DFT results

S diffusion along the coincidence interface of Cu(111) with Ta-terminated WC-type TaN(0001) (4:3 lattice match, 30° rotation, strains of -0.6% and -0.6% in TaN) was studied in PBEsol (remark: the same calculation in r2SCAN missed its lab check; an idealized interface; may depend on the cell's width), where its diffusion activation energy along [-101], including any defect formation equals 0.77 eV, its diffusion activation energy along [1-21], including any defect formation equals 0.77 eV, its activation energy difference relative to bulk diffusion, along the easiest direction equals -0.84 eV and its difference between grain-boundary and bulk activation energies plus segregation energy (lowest-barrier direction) equals -1.74 eV. interstitially incorporated La in amorphous Ta3N5 (midgap Fermi level) was studied in PBEsol on r2SCAN geometries (remark: not checked against measurements; a learned potential made the glass), where its q of the most stable charge state equals 3 e. Within r²SCAN, Cl trapped at a vacancy in elemental silver (Fm-3m) (remark: not checked against measurements) is found to have a log10 of the vacancy concentration per host atom required to trap 50% of the Cl at 100 °C of -39.7, a log10 of the vacancy concentration per host atom required to trap 50% of the Cl at 400 °C of -22.4 and a log10 of the vacancy concentration per host atom required to trap 50% of the Cl at 800 °C of -14.4. Within r²SCAN, La diffusion in bulk Rh (remark: this method missed its lab check) is found to have an Em(La_Rh–V_Rh) of 2.06 eV. Within HSE06, the Si_Hf–Si_Hf center in hafnium zirconate (Pc) (polar orthorhombic phase, Hf and Zr in alternate (001) planes, charge +1, spin 1/2, about C1 symmetry, nucleus: Zr with 7 O at 2.09 to 2.29 Å, 3.7 Å from the atom with the most spin) (remark: a lower, rearranged state exists) is found to have a ⁹¹Zr quadrupole coupling constant CQ of 33.0 MHz, an EFG asymmetry parameter η of 0.87, a Voronoi spin population of the atom of 0.000 electrons, a net s-electron spin within the atom's projector augmented-wave sphere of -0.001 electrons and an integrated d spin density inside the atomic PAW sphere of -0.001 electrons. Within B3LYP-D4/C-PCM, the first transition state in the aqueous cleavage of the Ge-Ge bond of Ge(OH)3-GeH3 (a cluster model of germanium) by F⁻ with NH4⁺ (3 further explicit waters, etchant at 1 mol/L, its parts already together, associative path; at this point: Ge-F forms) is found to have a germanium–germanium separation along the bond to the leaving group of 2.429 Å, an imag. freq. (abs. value) of 53 cm^-1, a bond-forming Ge–F distance of 2.363 Å and an angle of the bond being formed to the leaving-group bond of 80 degrees. The O_i defect in w-aluminium nitride (overall spin moment 1 μB when the defect charge is -1, 0 μB when it is -2, metastable arrangement when it is -2) was studied in r²SCAN (remark: one charge is never the lowest (negative U); one vibration describes it poorly; such values missed their lab check), where its S (q = -1, from the q = -2 geometry) equals 31, its accepting-mode phonon energy ħΩ for charge state -1, along the -1/-2 configuration coordinate equals 41 meV, its S (q = -2, from the q = -1 geometry) equals 36, its accepting-mode phonon energy ħΩ for charge state -2, along the -1/-2 configuration coordinate equals 44 meV and its full width at half maximum of the emission band at 0 K for hole capture at charge -2 equals 0.46 eV. Within r2SCAN on HSE06 geometries, Mg on Si's site next to Sc on Si's site in 4H-SiC (P63mc) (4H polytype, charge -1, spin 1, on the hexagonal site of Si and the quasi-cubic site of Si, about C1 symmetry) (remark: such values missed their lab check; the ground state is unsure; not corrected for spin contamination; values under 150 MHz may be the supercell's) is found to have a spin-spin dipolar zero-field splitting parameter D of -1706 MHz and an unsigned ZFS E value (electron spin dipolar term only) of 104 MHz.